Simulation summary

* HfTiPt$_2$Se$_8$, Ga incorporated on the Pt sublattice (site 1 of 2) in a sheet, sublattice concentration 1/4: DFT-LDA E$_{vac}$ − E$_F$ 5.73 eV
* ScZrN$_2$ (No. 166), (11-20) surface plane, 4.8 Å thin film: HSE12s E$_{vac}$ − E$_F$ 2.49 eV